Computed values

According to rev-vdW-DF2, the reaction cyclo[C(O)CCHCHCCCH2CH2]* → CHCHCC(O)CH2CH2CC* on Ir(100) has a breaking C–C bond length in the transition state of 1.92 Å, an imaginary frequency of the transition state (magnitude, rigid slab) of 445 cm^-1, a net atomic Bader charges summed over the adsorbate in the transition state of -1.01 e and a ZPE(TS) − ZPE(reactant state) of -0.06 eV.